Calculated properties

Cs<sub>3</sub>AgS<sub>2</sub> [R-3c, No. 167]
functional: r²SCAN+rVV10
ΔE<sub>f</sub>: -1.06 eV atom⁻¹

Au3ScCl6 [R-3c]
functional: r²SCAN+rVV10
magnetization M: 0.00 μB/atom

KBaFeO<sub>3</sub> [Cmce, No. 64]
functional: r²SCAN+U
magnetization M: 0.00 μB/atom

Li<sub>3</sub>Mn<sub>2</sub>Sn<sub>2</sub> [Cmmm, No. 65]
functional: r²SCAN
calculated energy gap: 0.00 eV